Computed values

Ru2PtNiGe4 (Pm) / AM05 / electronic density of states near the Fermi level (within about 0.4 eV) 0.438 states/eV per atom